formula; symmetry; system; theory; remark; result
Li₂ReI₆; P-31m, trigonal; -; r2SCAN meta-GGA; not the ground state; net magnetization 0.33 μB per atom
Pd8Tl; I4/mmm; -; SCAN+rVV10; -; near-Fermi-level density of states (DOS, window half-width ≈ 0.2 eV) 1.171 states/eV per atom
Pb2CdSnS4; P4mm; +1.5% biaxial strain in the (001) plane; r2SCAN meta-GGA; -; "lattice constant a 4.196 Å; length of lattice vector c 11.58 Å; calculated density 6.301 g/cm3; avg. NN distance rNN 2.726 Å; shortest S–neighbor distance in the first coordination shell 2.588 Å; distance from sulfur to the furthest atom in its first coordination sphere 3.245 Å"
ordered Hg₀.₇₅Zn₀.₂₅S₀.₇₅Te₀.₂₅; Pm, monoclinic; -; TASK; -; "photon energy at which the absorption coefficient reaches 10 μm⁻¹ 2.401 eV; R at 589 nm 22.92 %; index of refraction at 589 nm 2.781; optical constant k at λ = 589 nm 0.369; index of refraction at 193 nm 2.058; optical constant k at λ = 193 nm 0.647"